Computed values

TaGaSeCl4 (space group C2), -3% uniaxial strain along [100], other dimensions held by rVV10 → ΔE vs. the undeformed cell 3.088 meV atom⁻¹, uniaxial tensile stress (negative in compression) -1.306 GPa
tetragonal ZrCuAg2 (space group I-4m2), at the lattice parameters of ZrAuAg2 by PBEsol → calculated VBM–CBM gap 0.00 eV
TaAu5 (space group C2/m) by EAM (force field) (remark: doubtful: it relaxed to a cell whose proportions differ from the given one's by over 8%; without LO-TO splitting) → highest phonon wavenumber at q = 0 (without LO–TO splitting) 126 1/cm
hexagonal tungsten carbide, [0001]–[11-20] shear strain: +6.75% by r2SCAN → mean nearest-neighbour (NN) spacing 2.140 angstrom, shortest W nearest-neighbour distance 2.140 angstrom, maximum distance from W to its first-shell neighbors 2.266 angstrom
monoclinic ScSb3Se4TeS (space group Pm) by r2SCAN+D3(BJ) → average nearest-neighbor distance around Te (CN = 6) 3.050 angstrom, average nearest-neighbor distance around S (CN = 6) 2.966 angstrom
tetragonal TaGa2Al (space group I4/mmm) by PBEsol → Debye temperature from elastic constants 425.0 K
triclinic ordered In2STe1.5Se0.5 (space group P1), (010) in-plane biaxial strain of -1% by HSE06 → calculated Eg^dir 1.859 eV, ΔE vs. the undeformed cell 0.680 meV atom⁻¹, mean in-plane stress (negative in compression) -0.318 GPa
tetragonal KBaSb (space group P4/nmm) by PBEsol → strong optical absorption onset E_onset at 10 μm⁻¹ 1.798 eV, R at 589 nm 37.38 %, real refractive index (589 nm) 3.714, Im(ñ) at 589 nm 1.225, real refractive index (193 nm) 0.822, Im(ñ) at 193 nm 1.123
AlSeI (space group C2/m) by SevenNet-l3i5+D3(BJ) (machine-learned potential) → ΔEf -0.88 eV per atom
orthorhombic Nb2AuB2 (space group Cmmm) by HISS → calculated VBM–CBM gap 0.00 eV
trigonal HfSnS2Te2 (space group P3m1) by RPA@r2SCAN (remark: doubtful: it includes the strain energy of another functional's geometry) → ΔEf -0.60 eV per atom
monoclinic ordered K0.5Na1.5HOCl (space group Pm) by r2SCAN → maximum zone-centre vibrational frequency of the computational cell 3779 1/cm, excess enthalpy over a mechanical mixture of P21/m K2HOCl and P21/m Na2HOCl 19.58 meV atom⁻¹
monoclinic Sn2Si2CGe3 (space group Cm) by PET-OMAD-S (machine-learned potential) → B0 75 GPa
tetragonal In4BAs5 (space group I-4) by r2SCAN → ΔEf -0.25 eV per atom
tetragonal Ca2AlNbO6 (space group I4/m) by r2SCAN → wavenumber of the lowest-lying optical phonon at the Brillouin zone centre (negative if imaginary) -104.1 1/cm, average ε∞ 4.250, static refractive index n(0) averaged over directions 2.062, signed birefringence (nε − nω) 0.025
trigonal Sr2CN2F2 (space group P-3m1) by PET-MAD-S 1.6 (machine-learned potential) → G_Hill 14.61 GPa, VRH-averaged elastic modulus E 40.95 GPa, elastic stiffness constant C11 102.5 GPa, elastic stiffness constant C12 43.18 GPa, elastic stiffness constant C13 52.05 GPa, elastic stiffness constant C33 127.1 GPa